1. step from cyclo[C(CHC)CCHCHCH]* and O* (initial state) to cyclo[C(CHC)CCCHCH]* and OH* (final state) on the Ir(111) facet: r2SCAN+rVV10//rev-vdW-DF2 (remark: not checked against measurements) energy of reaction with all species adsorbed separately 0.84 eV
2. monoanion [Bi(OH)4]⁻ in water solution, seesaw-shaped, spin multiplicity 1: B3LYP-D4/C-PCM with 12 explicit outer waters average Bi–OH bond length 2.249 Å, avg. no. of H-bonds donated to outer H₂O 3, average number of hydrogen bonds accepted from outer-sphere water molecules 6.5
3. amorphous InGaZnO4 (cooled at 270 K/ps), In atom (neighbours O at 2.06, 2.19, 2.27, 2.38 and 2.54 Å; H at 1.75 Å; nearest metal Zn at 3.09 Å; 1.75 Å from the defect) at interstitial H (charge -1; as H on metal; nearest metals In at 1.8 Å, Zn at 2.0 Å, Zn at 2.5 Å, Ga at 3.2 Å and Zn at 3.2 Å): r2SCAN (remark: such values missed their lab check, which had only other elements; a learned potential made the glass; usually not the lowest form at this charge; includes a lasting rearrangement of the glass) indium-115 quadrupolar coupling C_Q -482 MHz, asymmetry parameter η of the electric field gradient tensor 0.20
4. surface of dried amorphous SiO2, with exposed Si atoms under strain and 1.4 free OH per square nanometre, surface Si atom (bonded to 3 O, and to N of the adsorbate; 1.4 Å below the adsorbate-free surface's top heavy atom) beside reacted Mo(NMe2)4 (split into C6H18MoN3 (on O) and C2H6N (on Si)), surface coverage 0.69 nm⁻²: r2SCAN+rVV10 (remark: one small patch, and a learned potential made the glass; the surface is metastable, as it has a lower form; other products may be lower) min. Si-O bond distance 1.62 Å, largest bond length d(Si–O) 1.65 Å, silicon–nitrogen bond distance to the adsorbate 1.68 Å
5. 4H-silicon carbide [P6_3mc, no. 186], F-B pair (F_C–B_C), 4H polytype, charge 0, on the C site with 4 Si at 1.89 Å, atom: B with 4 Si at 1.92 to 1.97 Å, part of the defect: PBEsol ΔSCF on r2SCAN geometries (remark: such values missed their lab check, which had only other elements) B 1s core-level binding energy shift relative to substitutional B on the Si site in charge state -1 -2.85 eV
6. monoclinic gallium oxide, Ta-on-Ga substitution, Ga_oct site, charge state +2, n_def = 1 × 10²⁰ cm⁻³, scattering by free carriers not included, isotropic average: PBEsol (partly with r2SCAN force constants) + T-matrix and Boltzmann transport (remark: the same calculation in r2SCAN missed its lab check on dopants that give free carriers; the defect's scattering is probably a little low) lattice contribution to thermal conductivity at 300 K including boundary scattering with L_b = 20 nm 4.78 W m-1 K-1, lattice contribution to thermal conductivity at 300 K including boundary scattering with L_b = 100 nm 7.04 W m-1 K-1, lattice contribution to thermal conductivity at 300 K including boundary scattering with L_b = 1000 nm 10.2 W m-1 K-1
7. hydroxylated alpha-Al2O3 (0001) surface with 15.3 bridging OH groups per square nanometre, reaction O-H* + O-Co(C5H5)* → (O)2Co* + CpH (later ligand exchange; following O-H* + CoCp2 → O-Co(C5H5)* + CpH; the grafted Co is bonded to one O and two OH of the surface), 1.37 nm² simulation cell: transition-state theory on r2SCAN+rVV10 (remark: this method missed its lab check on barriers; a spin crossing wasn't calculated; the products lie above the transition state; the reference surface isn't in its lowest form; the surface rearranged as it relaxed) log10 k (s⁻¹) for barrier crossing from the initial state of the path, 100 °C -4.7, log10 k (s⁻¹) for barrier crossing from the initial state of the path, 200 °C -1.2, log10 k (s⁻¹) for barrier crossing from the initial state of the path, 300 °C 1.2, log10 k (s⁻¹) for barrier crossing from the initial state of the path, 400 °C 2.8
8. gas-phase reaction [Nb(NH2)5]2 → 2 Nb(NH2)5: a collision-limit estimate on ωB97M-V//PBE0-D3(BJ) (remark: not checked against measurements) upper bound on log10(k∞/s⁻¹) at 200 °C 8.3, upper bound on log10(k∞/s⁻¹) at 300 °C 10.6, upper bound on log10(k∞/s⁻¹) at 400 °C 12.2
9. isolated Nb atom on defective free-standing ML 1H-WSe2 (one V_Se, upper Se sublayer): r2SCAN+rVV10 (remark: not checked against measurements; the top is a crossing of two electronic states; from below, a trap on the path costs more to leave; assumes that the spin changes freely) top-to-bottom penetration barrier (E_b) from the as-landed adsorbed state 4.03 eV, through-layer migration barrier for an atom landing on the lower face, relative to its landing site 1.44 eV
10. N vacancy near the interface of Si3N4 on the polar faces of Al0.25Ga0.75N, 4.0 Å into amorphous Si3N4 from interface 2 (N face, (000-1), of Al0.25Ga0.75N), site bonded to 3 Si: HISS (remark: one site in one model; shallow levels aren't counted; the defect moves or rebonds away from this site) most stable defect charge state with the Fermi energy at the valence-band maximum of Al0.25Ga0.75N 3 e, charge state with the lowest formation energy for E_F at the CBM of Al0.25Ga0.75N -1 e
11. w-Al0.75Sc0.25N:(Hf,C) with Hf substituting 4.17% of cations and C substituting 4.17% of anions, zero external stress, random alloy modelled by one Al34Sc12Hf2C2N46 SQS, no domain walls: LDA (remark: not checked against measurements) e33 piezoelectric coefficient 2.84 C/m², e31 piezoelectric coefficient -0.84 C/m², e15 piezoelectric coefficient -0.25 C/m², piezoelectric stress constant e31,f of a clamped thin film -2.73 C/m²
12. gas-phase dissociation MgCl(NHMe) → Mg(NHMe) + Cl: ωB97M-V//ωB97X-D3(BJ) (remark: not checked against measurements) D_0 4.93 eV